1. Cd₃AlGa₂Bi₃Te₃ (space group Cm), Cm order with 56% unlike pairs: r2SCAN meta-GGA energy relative to the Cm ordering with 67% unlike pairs -0.174 meV atom⁻¹
2. BiAs₂InSe₂Te₄ (space group Pm), -3% biaxial strain in the (001) plane: r²SCAN+rVV10 maximum first-shell bond length around bismuth 3.179 angstrom, relative change in the (001) interplanar spacing 3.215 %
3. ZrV₃O₈ (space group Cm): DFT (PBEsol) near-Fermi-level density of states (DOS, window half-width ≈ 0.4 eV) 0.364 states/eV per atom, DOS spin polarization near E_F 89.87 %, max. atomic spin moment m_s 1.271 Bohr magnetons
4. L21 MnCo₂Al, -1.5% biaxial strain in the (001) plane: DFT (PBEsol) local orbital moment on the most magnetic species 0.015 Bohr magnetons, strain-induced change in total energy 4.168 meV atom⁻¹, mean biaxial stress (tension positive) -3.964 GPa
5. MnNi₂ (space group Cm): SevenNet-0 (machine-learned potential) V/N 11.6 Å3/atom
6. CrV₂WN₄ (space group P6̄m2), -1.5% uniaxial strain along [0001]: SOGGA near-Fermi-level density of states (DOS, window half-width ≈ 0.2 eV) 0.518 states/eV per atom, strain-induced change in total energy 5.209 meV atom⁻¹, tension-positive uniaxial stress -12.62 GPa
7. Cu₅PdNi₂ (space group I4/mmm): r2SCAN meta-GGA E_form 0.00 eV/atom
8. Fe₄Ti₃Si (space group Im3̄m), at 5 GPa: DFT (PBEsol) near-Fermi-level density of states (DOS, window half-width ≈ 0.2 eV) 0.188 states/eV per atom
9. NaLaZr2O6 (space group R3), -1.5% uniaxial strain along [1-100]: HSE06 hybrid DFT a 5.678 angstrom, lattice parameter c 14.32 angstrom, ρ 5.433 g cm⁻³, average nearest-neighbor distance 2.124 angstrom, shortest bond length from Zr to its first coordination sphere 2.038 angstrom, maximum first-shell bond length around zirconium 2.158 angstrom
10. V₃MoAl₂C₂ (space group P3m1): SCAN+rVV10 (remark: doubtful: it includes the strain energy of another functional's geometry) E_form -0.50 eV/atom
11. HfWO₅ (space group C2/m), +1% uniaxial strain along [001]: AM05 hole conductivity effective mass (directional harmonic mean) 2.107 m0, strain-induced change in total energy 0.601 meV atom⁻¹, tension-positive uniaxial stress 1.430 GPa
12. KB₃S₅ (space group P1): HSE06 hybrid DFT E_form -0.70 eV/atom